Simulation summary

La$_4$IrS$_3$ (#65); r2SCAN+rVV10; states at the Fermi level per eV per atom of its element (La 5d): 0.95; states at the Fermi level per eV per atom of its element (La 4f): 0.097; states at the Fermi level per eV per atom of its element (Ir 5d): 0.25; states at the Fermi level per eV per atom of its element (S 3p): 0.059
NaRa2PuO6 (Fm-3m); r2SCAN+U; net moment: 0.00 μB/atom
V$_3$CrMn$_2$ (#123); r²SCAN; unscreened plasma energy of free electrons: 4.46 eV; least unscreened plasma energy over polarisations: 4.26 eV; lowest plasmon: 10.13 eV; sunlight absorbed by an opaque piece: 44 %; daylight through a 10 nm film: 21 %; width of hyperbolic range: 0.00 eV
Mg8Zn2Sn (C2/m); r²SCAN; states at Fermi level with spin-orbit coupling: 0.33 per eV per atom
La$_5$Ni$_2$Ag (#140); r²SCAN; energy of formation: -0.20 eV/atom
Sr$_4$GaBi (#15); r²SCAN; density: 4.32 g/cm³
SiSCl (#2); r2SCAN+rVV10; energy of formation: -0.96 eV/atom
Ag2VO2(PO4) (C2/m); r2SCAN shifted to the HSE06 gap; refractive index at long wavelengths: 2.11; electronic permittivity: 4.46; refractive index at 589 nm: 2.20; birefringence at long wavelengths: 0.196; birefringence at 589 nm: 0.236; Abbe number: 15
CaY4Te5 (I4/m); r2SCAN+rVV10; states at Fermi level with spin-orbit coupling: 0.51 per eV per atom
La$_6$Sn$_2$ON (#225); r2SCAN+rVV10; nearest neighbours (La–N): 2.51 Å; nearest neighbours (La–O): 2.55 Å; nearest neighbours (La–Sn): 3.58 Å
CuMnOSe (#129); r²SCAN; mean Bader basin volume (Cu): 11.3 Å³; mean Bader basin volume (Mn): 14.3 Å³; mean Bader basin volume (O): 13.2 Å³; mean Bader basin volume (Se): 30.2 Å³
YAgSeS (#35); r²SCAN; field gradient Vzz (Ag): 5.81 ×10²¹ V/m²; field gradient's asymmetry (Ag): 0.17; field gradient Vzz (Se): 6.87 ×10²¹ V/m²; field gradient's asymmetry (Se): 0.86; field gradient Vzz (S): 4.70 ×10²¹ V/m²; field gradient's asymmetry (S): 0.41
Y$_4$ScSe$_5$ (#139); r²SCAN; states at the Fermi level: 0.53 per eV per atom
CuFeBr4 (C2221); r2SCAN+U+rVV10 shifted to the HSE06 gap; refractive index at long wavelengths: 2.26; electronic permittivity: 5.11; refractive index at 589 nm: 2.98; birefringence at long wavelengths: 0.094; birefringence at 589 nm: 0.036; onset of direct absorption at 1 per μm: 2.02 eV
BiTa$_3$(PO$_4$)$_6$ (#146); r2SCAN shifted to the HSE06 gap; refractive index at long wavelengths: 1.75; electronic permittivity: 3.07; refractive index at 589 nm: 1.79; birefringence at long wavelengths: 0.009; birefringence at 589 nm: 0.010; Abbe number: 31
Ag$_3$GaAl$_4$ (#31); r²SCAN; mean Bader charge (Ag): -0.96 e; mean Bader charge (Ga): -0.24 e; mean Bader charge (Al): 0.78 e